Computed values

r²SCAN+rVV10 gives BN in Fmm2 (at 1.5 GPa) a theoretical band gap of 3.67 eV. As measured, BN (phase not stated) at ambient pressure has a band gap of 6.4 eV (300 K, indirect).
r2SCAN predicts that SrSiO3 (strontium metasilicate) in Pm-3m has a lowest optical phonon at the zone centre (negative if imaginary) of 256.3 cm⁻¹, a mean lattice thermal conductivity at 300 K of 17.22 W/(m K) and a mean lattice thermal conductivity at 300 K with a single isotope of each element of 17.33 W/(m K).